First-principles data

According to DFT (r2SCAN), the AuPr2P3(001) surface in Pnma, no. 62 (Pr-terminated, with 2 P beneath) has a work function of 3.01 eV.
According to DFT (r2SCAN), the GaVFe2(111) surface in Fm-3m, no. 225 (V-terminated, with Fe beneath and, on the other side, Fe-terminated, with Ga beneath) has a mean surface energy of 2.39 J/m² and a mean tensile surface stress averaged over directions of -0.2 N/m.
According to r2SCAN+U, the (010) surface of Ba2MnO3 in C2/c (ending in half a plane of Mn4O2 over 2 O, from the bulk band edges) has an electron affinity of 0.51 eV.
According to DFT (r2SCAN), the Au2Zr(101) surface in I4/mmm, no. 139 (Au-terminated, with Au beneath) has a work function of 4.55 eV.
At the DFT (r2SCAN) level, the ZrCaTeO6(11-24) surface in P-31c, no. 163 (O-terminated, with O and CaZrTeO2 beneath) shows a surface energy of 1.06 J/m².
According to hybrid DFT (HSE06), the Tm2(C2O4)3·6H2O(1-10) surface in P-1, no. 2 (terminated by 3 H, with OH2 (out of O3H2), H, 2 O, 2 O (out of O3H2) and C beneath, from the bulk band edges) (remark: 4f levels left out) has an ionization potential of 7.11 eV.
At the DFT (r2SCAN) level, the RhLaGe3(100) surface in I4mm, no. 107 (RhLaGe3-terminated, with RhLaGe3 beneath) shows a work function of 3.96 eV.
At the hybrid DFT (HSE06) level, Hg_Mg in HgMg2Se3 in Cc, no. 9 (position 4a, x/a = 0, y/b = 0.08, z/c = 0) shows a transition level above valence band (+2/0) of 0.26 eV and a transition level below conduction band (+2/0) of 1.94 eV.
At the hybrid DFT (HSE06) level, H migration by the interstitial mechanism in ZnSe (zinc-blende, charge +1) (remark: this method missed its lab check) shows a migration barrier (in all three dimensions) of 0.55 eV.
According to hybrid DFT (HSE06), the (110) surface of MgAlF5 in Immm (ending in half a plane of F over F and MgAlF2, from the bulk band edges) has an ionization potential of 11.26 eV.
At the hybrid DFT (HSE06) level, the double perovskite BiNdSr2O6(11-3) surface (terminated by O (out of 3 O), with 2 O (out of 3 O) and O beneath, from the bulk band edges) (remark: 4f levels left out) shows an ionization potential of 6.72 eV.
According to r2SCAN+rVV10, the La5Si2P2(001) surface in Cmce, no. 64 (terminated by 2 La, with Si beneath) has a tensile surface stress averaged over directions of 0.7 N/m.
At the r2SCAN with HSE06 band edges level, Li on Zn's site in MgZn3O4 in Pmn21 (site 4b at 0.25 0.33 0.5) (remark: further charges may be stable) shows a transition level above valence band (0/-1) of 0.81 eV and a transition level below conduction band (0/-1) of 2.40 eV.
According to DFT (r2SCAN), the (0001) surface of DyZn5 in P6/mmm (ending in 3 Zn over DyZn2) has a work function of 4.80 eV.
At the r2SCAN with HSE06 band edges level, N_O in LiZn(CO3)(OH) in Pmn21, no. 31 (Wyckoff site 2a, (x, y, z) = (0, 0.15, 0.2), atomic chemical potentials minimizing the defect formation energy) (remark: further charges may be stable) shows a formation energy with Fermi level in mid gap of 3.61 eV.
According to DFT (r2SCAN), the ZnSrPF(102) surface in P4/nmm, no. 129 (ZnF-terminated, with SrP beneath, from the bulk band edges) has an ionization potential of 3.80 eV.
At the hybrid DFT (HSE06) level, the Ga2Mg3S6(11-20) surface in R3, no. 146 (Ga2S3-terminated, with S beneath, from the bulk band edges) shows an electron affinity of 3.80 eV.
At the r2SCAN with HSE06 band edges level, Cl_O in Ca4SrO5 in C2/m, no. 12 (2c site at fractional coordinates (0, 0, 0.5), growth optimized for forming this defect) (remark: further charges may be stable) shows a formation energy with Fermi level in mid gap of 0.42 eV.
At the DFT (r2SCAN) level, the Nb2BaO6(001) surface in Pmma, no. 51 (terminated by a half-occupied layer of O, with O beneath) shows a tensile surface stress averaged over directions of 2.1 N/m.
At the r2SCAN on a learned potential's paths level, O migration by the vacancy mechanism in bixbyite In2O3 in Ia-3 (charge: -2, path: the easiest) shows a migration barrier of 0.86 eV.
According to r2SCAN with HSE06 band edges, As_Si in ZnCdSi2P4 in I-4, no. 82 (Wyck. 2b, frac. coords. 0 0 0.5) has a zero phonon line (hole capture at charge 0) of 1.59 eV, a relaxation energy (hole capture at charge 0) of 0.24 eV, a mean phonon energy (hole capture at charge 0) of 36 meV, a lower bound on the Huang Rhys factor (hole capture at charge 0) of 6.7, a classical barrier to nonradiative capture (hole capture at charge 0) of 1.90 eV and an emission peak if radiative (hole capture at charge 0) of 1.35 eV.
At the r2SCAN+rVV10 level, the SnPtS4(001) surface in P2/m, no. 10 (S-terminated, with S and PtSn beneath) shows a calculated gap at face of 1.22 eV.
At the DFT (r2SCAN) level, the (101) surface of LaZn2PN4 in I-42m (ending in half a plane of La over N) shows an empty surface states below conduction bottom of 0.73 eV and a tensile surface stress averaged over directions of 2.0 N/m.
At the r2SCAN with HSE06 band edges level, Na vacancy in NaW2O5(AsO4) in P212121 (in the growth that favours it most) shows a formation energy with Fermi level at valence band top (charge +1) of 2.31 eV and a formation energy with Fermi level at valence band top (charge -1) of 3.27 eV.